1. amorphous HfO2 bearing 6.7 OH groups per square nanometer, N atom (bonded to 2 C and Ta, and to Hf of the surface) of intact adsorbed Ta(NMe2)5, adsorbed at an areal density of 0.84/nm²: r2SCAN ΔSCF on r2SCAN+rVV10 geometries (remark: its lab check passed, but had no case like this; one small patch, and a learned potential made the glass; a bond of the surface opens) core-level N 1s binding energy (from the vacuum level of the adsorbate-free surface, calibrated to one measured line) 402.59 eV
2. amorphous Ga-Zn oxide (Ga:Zn = 1:5), Zn atom (bonded to 4 O at 1.97 to 2.15 Å), defect-free, quenched sample 5: HSE06 on r2SCAN geometries (remark: such values missed their lab check; a learned potential made the glass) quadrupole coupling C_Q of ⁶⁷Zn 28.9 MHz
3. single Cu adatom on Al(111) with Bi in a quarter of its top layer: transition-state theory on PBEsol (remark: not checked against measurements; a lower route may have been missed; the adatom is metastable, as it's lower once it enters or rearranges the surface; the adatom is partly embedded, or the surface buckles under it; the added element's arrangement is assumed; the prefactor is assumed, and may be tenfold off) rate per path of hopping in the easiest direction (25 °C) 75 s⁻¹, rate per path of hopping in the easiest direction (100 °C) 15000 s⁻¹, rate per path of hopping in the easiest direction (250 °C) 6.5e+06 s⁻¹, rate per path of hopping in the easiest direction (400 °C) 2e+08 s⁻¹
4. HfZrO4 in Pc, Al on Zr's site next to W on Hf's site, polar orthorhombic phase, Hf and Zr in alternate (001) planes, charge -1, spin 1, about C1 symmetry, nucleus: Hf with 7 O at 2.05 to 2.24 Å, 3.46 Å from the atom with the most spin: DD-PBE0 on HSE06 geometries net spin on the atom (in its Voronoi cell) 0.003 electrons
5. thermal ALD cycle NiCl2/purge/O2/purge/CH3OH/purge for Ni growth on Ni(111), doses: 10 Pa for 2 s then 100 Pa for 10 s then 100 Pa for 10 s, with 5 s purges: a mean-field microkinetic model on r2SCAN+rVV10//rev-vdW-DF2 (worse than guessing on published processes) (remark: this model missed its lab check; growth may be false or begin too cold, as the functionals may put it too far downhill; saturation is unsure, as dense layers rebuild the surface; no growth of Ni, with solid NiO favoured) net Ni growth per cycle (100 °C) 0.00 atoms/nm², net Ni growth per cycle (200 °C) 0.00 atoms/nm², net Ni growth per cycle (300 °C) 0.0061 atoms/nm²
6. adsorbate-free Ru(0001), N atom (bonded to 2 C and W, and to Ru of the surface) of intact adsorbed W(NtBu)2(NMe2)2, adsorbed at an areal density of 0.63/nm²: r2SCAN+rVV10 (remark: partly dissociated, with a bond stretched by over 18%; at best metastable, as a reacted form is lower) shortest bond length N-C 1.45 Å, longest bond length N-C 1.46 Å, bond length N-W 2.36 Å, bond length N-Ru (to the surface) 2.15 Å, height above the adsorbate-free surface's top heavy atom 2.2 Å
7. LiF(100), ligand transfer F* + CH3OH → OCH3* + HF, which hands OCH3 to a top Li atom (originally bonded to 5 F), simulation cell with a 1.18 nm² cross-section parallel to the surface: r2SCAN+rVV10 (remark: the saddle may be that of another motion) zero-point correction to the activation barrier (from the adsorbed state) 0.02 eV, zero-point correction to the transition-state energy (relative to the separated reactants) 0.04 eV
8. gas-phase ligand exchange Rh(Me-amd)(CO)2 + Al(CH3)3 → Rh(CH3)(CO)2 + Al(Me-amd)(CH3)2, Me-amd: N,N'-dimethylacetamidinate: r2SCAN-D4//ωB97X-D3(BJ) (remark: not checked against measurements) reaction enthalpy at 298 K -1.9 kJ/mol
9. low-density amorphous structure of InGaZnO4 at 5.53 grams per cubic centimetre, In atom (bonded to 5 O; 3.81 Å from the defect) at an O vacancy with one H 4.3 Å away (charge +1; as H on metal; the missing O was bonded to 3 Ga and 1 Zn; the metals nearest to the vacant site are Ga at 2.1 Å, Zn at 2.2 Å, Ga at 2.4 Å, Ga at 2.5 Å and Ga at 3.1 Å): HSE06 on r2SCAN geometries (remark: such values missed their lab check, which had only other elements; a learned potential made the glass; the structure isn't a minimum in HSE06) quadrupole coupling C_Q of ¹¹⁵In 121 MHz
10. gas-phase protolysis Sc(Me-amd)Cp2 + HCl → ScCp2Cl + HMe-amd, HMe-amd: N,N'-dimethylacetamidine, Me-amd: N,N'-dimethylacetamidinate: PW6B95-D3(BJ)//ωB97X-D3(BJ) (remark: the same calculation in ωB97M-V missed its lab check on activation energies) transition-state enthalpy at 298 K (relative to the separated reactants, singlet path, step 2 of 2) -15.2 kJ/mol
11. alpha-quartz SiO2, Zr_Si–F_O pair, lowest-energy structure taken separately for each charge: HSE06 (remark: not checked against measurements) change in formation energy at a hydrostatic volume change of -1.5% (charge -1, Fermi level at the valence band top) 100 meV, change in formation energy at a hydrostatic volume change of +1.5% (charge -1, Fermi level at the valence band top) -98 meV, change in formation energy at -2% biaxial strain in the (001) plane (charge -1, Fermi level at the valence band top) 271 meV, change in formation energy at +2% biaxial strain in the (001) plane (charge -1, Fermi level at the valence band top) -256 meV, change in formation energy at -1% strain under uniaxial stress along [100] in the most favourable orientation (charge -1, Fermi level at the valence band top) 10 meV, change in formation energy at +1% strain under uniaxial stress along [100] in the most favourable orientation (charge -1, Fermi level at the valence band top) -124 meV
12. m-HfO2(010) between two W(110) contacts (5.6 extra O/nm²), O atom (bonded to 1 W at 1.99 Å and 2 Hf at 2.09 to 2.14 Å; 2.2 Å from the defect's centre; 2.1 Å into the monoclinic HfO2(010) from the electrode's outer plane) at an O vacancy (1.8 Å into the monoclinic HfO2(010) from the electrode's outer plane) in a stack: LAK ΔSCF on r2SCAN geometries (remark: atoms' shifts narrowly missed their lab check; one small model of the interface; the oxide's binding energies are probably too high) core-level O 1s binding energy (from the Fermi level, calibrated to one measured line) 530.25 eV
13. MoH2(EtCp)2 adsorbed on Mo(110) precovered with 9.1 O per nm², 1.75 nm² of surface per periodic cell: rev-vdW-DF2 (remark: an adsorbate's ring lies on the surface, and has nearly left its metal) shortest bond from adsorbate Mo to surface Mo 2.54 Å, shortest bond from adsorbate C to surface Mo 2.12 Å, shortest bond from adsorbate H to surface Mo 1.89 Å, longest C-C bond length within the adsorbate 1.54 Å, longest Mo-C bond length within the adsorbate 2.47 Å, longest Mo-H bond length within the adsorbate 2.16 Å
14. bixbyite In2O3, V_In–N_O pair, charge 0, spin 1, on the In site with 6 O at a mean 2.19 Å, about C1 symmetry, nucleus: N with 1 O at 1.24 Å and 2 In at 2.50 to 2.54 Å, part of the defect and with the most spin: HSE06 principal ¹⁴N hyperfine value (smallest in size) -11.1 MHz, principal ¹⁴N hyperfine value (middle in size) 35.4 MHz, principal ¹⁴N hyperfine value (largest in size) 41.7 MHz, core-polarization part of the isotropic ¹⁴N hyperfine coupling -31.7 MHz
15. hexagonal La2O3 in P-3m1, Al_La–Al_La pair, charge +1, spin 1/2, about C1 symmetry, nucleus: Al with 4 O at 1.77 to 1.86 Å and 1 Al at 2.65 Å, part of the defect, 5.96 Å from the atom with the most spin: PBEsol on HSE06 geometries quadrupole coupling eQVzz/h of ²⁷Al 11.6 MHz, net spin on the atom (in its Voronoi cell) 0.000 electrons
16. H-Ge(111) surface with each top Ge atom singly terminated, etch step (*Ge)GeH(OH)2 + HF(g) → *GeH + GeHF(OH)2(g) (HF breaking the last Ge-Ge back bond), computational cell spanning 1.25 nm² in the surface plane: HSE06-D3(BJ)//r2SCAN+rVV10 (remark: its k-points omit Γ, so the gap may be too wide) theoretical gap of the thin slab with its surface states (before the step) 1.82 eV, highest occupied level of the slab (before the step, relative to vacuum) -4.92 eV, lowest unoccupied level of the slab (before the step, relative to vacuum) -3.10 eV, theoretical gap of the thin slab with its surface states (at the transition state) 1.83 eV, theoretical gap of the thin slab with its surface states (after the step, with any gaseous product gone) 1.82 eV, highest occupied level of the slab (after the step, with any gaseous product gone, relative to vacuum) -4.87 eV
17. initially clean Cu(110) with 5.6 Cl atoms added per nm², recoil ejection of Cl from the surface, outward normal impulse on an outermost chlorine atom bound to the surface via 2 copper neighbors, recoil energy 4.052 eV, one trajectory in a 0.72 nm² simulation cell at 0 K: r2SCAN molecular dynamics rise of the Cl (at 13.05 fs) 0.59 Å, rise of the Cl (at 24.71 fs) 1.03 Å, rise of the Cl (at 42.17 fs) 1.56 Å, rise of the Cl (at 64.97 fs) 2.08 Å, rise of the Cl (at 87.19 fs) 2.51 Å
18. H-terminated Si0.5Ge0.5(100)-(2×1) with one H per dimer atom, etch step (*Si)Ge(OH)3 + H2O(g) + H2O(g) → *SiH + Ge(OH)4(g) + H2O(g) (H2O breaking the last Ge-Si back bond, with a second H2O as the proton's relay; once the site has reacted with 2 H2O), four-coordinate Ge site, Ge-O = 1.78/1.79/1.80 Å and Ge-Si = 2.40 Å in the initial state, 2.40 Å bond dissociates, 1.22 nm² periodic cell: rev-vdW-DF2//r2SCAN+rVV10 (remark: not checked against measurements; may include the relief of strain in an etched pit; one random arrangement of the alloy) reaction energy (from the separated reactants to the separated products) 0.12 eV, reaction energy (from the separated reactants to the adsorbed products, before desorption) -0.79 eV, desorption energy of both gaseous products 0.91 eV
19. Ru2Al3 in I4/mmm, free-standing 0.71 nm thick (001) film, 5 atomic layers, both faces Al-terminated and cut 1.26 Å above the next Ru layer: RPBE on rescaled r2SCAN geometries (remark: not checked against measurements) excess energy over the bulk crystal (0 K) 0.304 eV/atom, excess energy per nominal surface area (0 K) 1.26 J/m²
20. gaseous NbCl4(NHtBu), name: (tert-butylamido)tetrachloroniobium: r2SCAN-D4//ωB97X-D3(BJ) (remark: not checked against measurements; the ion is at best metastable) adiabatic ionization energy 8.34 eV
21. OsSi in Pm-3m, freestanding [111]-oriented nanowire, 0.44 nm in diameter,, longitudinal transport at 300 K, one 6-atom Os3Si3 unit per period: r²SCAN (remark: not checked against measurements; magnetic here, unlike the bulk, perhaps spuriously) ballistic conductance 3.00 G₀, ballistic conductance per cross-sectional area 1.55 ×10¹⁵ S/m², ratio to the bulk's ballistic conductance per area 3.30, ratio to the bulk's conductivity (at the same constant relaxation time) 2.52, share of the ballistic conductance in the majority spin channel 50 %
22. diamond(100)-(2×1), with one H on each dimer atom, after adsorbing 7.9 O per nm², removal of one surface atom as CO2(g), simulation cell with a 1.01 nm² cross-section parallel to the surface: rev-vdW-DF2//r2SCAN+rVV10 (remark: not checked against measurements; an upper bound) removal energy (at the easiest site found, with any ligands taken from the surface) 2.33 eV
23. cassiterite (SnO2), V_Sn, net magnetization 0 μB (q = 0), 1 μB (q = -1), metastable geometry for q = 0: HISS (remark: the same atoms are lower as another defect; a lower electronic state was found; one vibration describes it poorly; such barriers missed their lab check, and real ones can be far lower) classical capture barrier from the configuration-coordinate curves (electron capture at charge 0) 0.66 eV, classical capture barrier from the configuration-coordinate curves (hole capture at charge -1) 0.07 eV
24. bare CoSi2(111), ending in a Si-Co-Si trilayer, I atom (in I3Ti; bonded to Ti) of reacted TiI4 (split into I3Ti (on Co and Si) and I (on Co and Si)), coverage 0.91 per nm²: r2SCAN ΔSCF on r2SCAN+rVV10 geometries (remark: not checked against measurements; other products may be lower) core-level I 3d5/2 binding-energy shift (relative to I bonded to Ti in gaseous titanium tetraiodide, after adding the adsorbate-free surface's work function) -2.23 eV, initial-state part of the I 3d5/2 shift (relative to I bonded to Ti in gaseous titanium tetraiodide, after adding the adsorbate-free surface's work function) -0.33 eV, final-state (screening) part of the I 3d5/2 shift (relative to I bonded to Ti in gaseous titanium tetraiodide, after adding the adsorbate-free surface's work function) -1.90 eV